Simulation summary

Within optB88-vdW, BiSbSeTe$_2$ (Cm) (+2% equibiaxial strain in (001), other strain components zero) is found to have a computed smallest direct gap of 0.295 eV.
Within HSE, AlBN$_2$ (P$\bar{3}$m1) is found to have a computed smallest direct gap of 3.442 eV.
CdZnSe2 (P63mc) (+3% biaxial strain in the (0001) plane, other dimensions held) was studied in PET-OMat-S (machine-learned potential) (remark: without LO-TO splitting), where its highest zone-center phonon equals 208 cm-1.
Hf$_2$ZrSiO$_8$ (Cmmm) (constrained to the Hf$_2$ZrTiO$_8$ lattice) was studied in GGA-PBEsol, where its electron effective mass equals 0.90 m_e.
Within DFT-LDA, InGa2PAs2 (Imm2) (-3% biaxial strain in the (001) plane, other dimensions held) is found to have a hole mass (harmonic mean over directions) of 0.111 m_e, an energy relative to the unstrained cell of 22.42 meV/atom and a mean in-plane stress, positive in tension of -5.503 GPa.
CsK$_3$Cl$_4$ (Pm$\bar{3}$m) was studied in GGA-PBE (remark: without LO-TO splitting), where its highest zone-center phonon equals 157 cm-1.
hcp copper was studied in GFN1-xTB (tight binding) (remark: without LO-TO splitting), where its highest zone-center phonon equals 149 cm-1.
Within GGA-PBEsol, cubic silicon nitride (at a pressure of 4 GPa) is found to have a computed smallest direct gap of 3.358 eV. Experimentally, Si3N4 (c (cubic), Fd-3m) at ambient pressure has a band gap of 4.8 eV.
Pd$_4$GeSi$_3$ (Pm) was studied in PW91, where its density of states within about 0.2 eV of the Fermi level equals 0.299 states/eV per atom.
NdAlSi (I41md) (+3% biaxial strain in the (001) plane, other dimensions held) was studied in GGA-PBE, where its mean distance to the nearest neighbour equals 2.713 Å, its shortest distance from Al to its first shell of neighbours equals 2.444 Å and its longest distance from Al to its first shell of neighbours equals 2.499 Å.
tetragonal perovskite sodium tantalate was studied in GGA-PBE (remark: doubtful), where its lowest optical phonon at the zone centre (negative if imaginary) equals -173.5 cm⁻¹.
Within PBE+U, Ba4V7O16 (I-43m) is found to have a lattice constant a of 10.29 Å.